Calculated properties

Calculations on Ti in place of one Si atom 5.0 Å below the Si/Ti-terminated TiSi(210) surface (axes b < c < a) with rev-vdW-DF2 yield a Δz of Ti from the topmost clean-surface atoms (positive outward) of -4.75 Å, an off-center displacement of Ti of 0.39 Å, a nearest-neighbor Ti–Si distance of 2.52 Å, a distance from the Ti atom to its nearest Ti neighbor of 2.55 Å, a Bader charge of the titanium atom of 0.38 e and a greatest distance moved by a host atom of 0.32 Å.